At the r²SCAN level, MnFeCo2 in P4/mmm, No. 123 shows an electronic density of states at the Fermi level N(E_F) of 0.311 per eV per atom.